First-principles data

Formula; Symmetry; Case; Theory; Remark; Result; measured
Al3CZr5; P63/mcm; -; Meep, on r2SCAN; -; "extinction ratio of the wire-grid polariser at a wavelength of 365 nm 24.8 dB; transmission of the wire grid at 365 nm 65 %"; -
LiNi3O4; C2/m; -; Boltzmann equation in r2SCAN+U; -; mean relative phonon linewidth at 300 K (BTE, r2SCAN+U) 2.02 %; -
TlAgCd2Se4; Cm; -; DFT-r2SCAN; -; average volume per atom 29.1 Å^3/atom; -
L12 Tl3Y; -; -; DFT-r2SCAN; -; "ρ_calc 11.01 g cm⁻³; decomposition energy ΔEd (compound minus competing phases) -22 meV/atom; cohesive energy 2.89 eV/atom; D(EF) 0.49 per eV per atom"; -
AgGaMg2S4; I-42m; -; r2SCAN+rVV10; -; highest principal lattice thermal conductivity (LTC) at 300 K from an r2SCAN phonon BTE calculation 3.63 W m⁻¹ K⁻¹; -
perovskite strontium cerate; -; -; DFT-HSE06; -; magnetization M 0.00 μB/atom; -
grossite CA2; -; -; DFT-r2SCAN; -; highest principal lattice thermal conductivity (LTC) at 600 K from an r2SCAN phonon BTE calculation 6.49 W m⁻¹ K⁻¹; -
Cu2CdSnSeS3; Cm; -; DFT-HSE06; -; average volume per atom 22.3 Å^3/atom; -
Ge2O6Pb; P42/mnm; temperature: 300; DFT-r2SCAN; -; κL,c(300 K) from DFT (r2SCAN) + phonon BTE 11.86 W m⁻¹ K⁻¹; -
ordered Cd0.25Zn0.75Se; P-43m; -; DFT-r2SCAN; -; "r2SCAN phonon thermal conductivity in the a direction at 300 K from Boltzmann transport theory 8.30 W m⁻¹ K⁻¹; BTE-calculated b-direction phonon thermal conductivity κph at 300 K in r2SCAN 8.30 W m⁻¹ K⁻¹; κL,c(300 K) from DFT (r2SCAN) + phonon BTE 8.30 W m⁻¹ K⁻¹; Λ50 at 300 K (phonon BTE, r2SCAN) 114.7 nm; lattice contribution to the thermal conductivity at 300 K (directional average, single isotope per element, r2SCAN + BTE) 8.52 W m⁻¹ K⁻¹; four-phonon scattering fraction for heat-carrying modes at 300 K from the Boltzmann transport equation with r2SCAN 15.8 %"; -
C40 niobium disilicide; -; -; DFT-r2SCAN; -; "absolute ratio of negative- to positive-Grüneisen mode contributions to thermal expansion at 300 K, calculated with r²SCAN 0.00 %; fully quasi-harmonic mean linear thermal expansivity at T = 300 K computed with r2SCAN 7.4 ppm/°C; thermal expansion mismatch (r2SCAN mean αL at 300 K vs. 21 × 10⁻⁶/K) 13.8 ppm/°C"; linear thermal expansion coefficient = 8.4 10⁻⁶/K (298 K)
CdO6Sb2; P-31m; -; r2SCAN+rVV10; -; bulk modulus 135 GPa; -
Ta5W3; P4/mmm; -; DFT-r2SCAN; -; bulk modulus 239 GPa; -
SbSr; P-62m; -; DFT-r2SCAN; -; bulk modulus 34 GPa; -
PbGeSe2; Pm; (001) surface; r2SCAN+rVV10; may be polar; specific surface energy 0.38 J/m2; -
Ag3Au2Sn; Fddd; (110)-oriented surface; DFT-PBEsol; -; specific surface energy 0.83 J/m2; -
CdPSb; P3m1; -; optB86b-vdW; -; average volume per atom 23.2 Å^3/atom; -
Er6GaNi2; Immm; -; DFT-r2SCAN; -; "bandwidth of hyperbolic dispersion 0.00 eV; chroma in the L*a*b* color space 5; color coordinate L* 79; color coordinate a* 0.00; CIELAB yellow-blue coordinate b* 5; minimum plasma frequency over polarization directions 1.63 eV"; -
In3AlSb4; P-43m; -; DFT-HSE06; -; calculated energy band gap 0.85 eV; -
GeN2Ti3; P63/mmc; -; DFT-r2SCAN; -; phonon-limited resistivity at 300 K along the most conductive direction (r2SCAN, with any spin-orbit correction) 40.31 μΩ cm; -
NaCl-type dysprosium phosphide; -; -; DFT-r2SCAN; -; "r2SCAN resistivity of a square wire of width 8 nm at 300 K, including any spin-orbit correction 105.7 μΩ cm; r2SCAN Drude scattering time τ of electrons at 300 K, including any SOC correction 40.4 fs; ρph(77 K) from Ziman's resistivity formula 2.45 μΩ cm; unscreened plasma frequency (r2SCAN, spin-orbit corrected where applicable) 2.01 eV; d ln ρe-ph/dT at T = 300 K (r2SCAN, SOC-corrected where applicable) 0.403 % per K; resistivity along the most resistive direction divided by that along the least resistive (r²SCAN, any spin-orbit correction included) 1.00"; -
Mg13Ir3; R-3c; -; DFT-r2SCAN; -; E_f -0.26 eV/atom; -
Ni9O10Zn; P-1; -; Boltzmann equation in r2SCAN+U; -; mean fractional phonon linewidth ⟨Γ/ω⟩ at T = 300 K from r²SCAN+U 1.7 %; -
MnO4Ta; P2/c; temperature: 300; Boltzmann equation in r2SCAN; -; "average frequency-normalised phonon linewidth at 300 K (Boltzmann transport, r2SCAN) 1.72 %; off-diagonal fraction κOD/κL at 300 K (BTE, r2SCAN) 4.44 %"; -